Computed values

Crystal & Symmetry & System & Theory & Remark & Result \\
\hline
tetragonal Rh$_{2}$UO$_{6}$ & P4$_{2}$/mnm, tetragonal & - & HSE06 & - & computed band gap 2.1 eV \\
MnTaO4 & P-1 & - & r²SCAN+U & - & volume 11 Å³/atom \\
rhombohedral K$_{2}$W(O$_{2}$)$_{4}$ & R$\bar{3}$c, rhombohedral & - & r²SCANh & without LO-TO splitting & highest zone-center phonon 959 cm-1 \\
monoclinic Ti$_{4}$CO$_{5}$ & C2/m, monoclinic & wavelength: 633, thickness: 10 & PBEsol & - & yellowness b* -8; chroma C* 9; share of sunlight that a flat surface absorbs 65 %; transmittance of daylight through a film 10 nm thick 67 %; width of the hyperbolic range of photon energy 0.00 eV; contrast of the reflectance between polarisations at 633 nm 9 points \\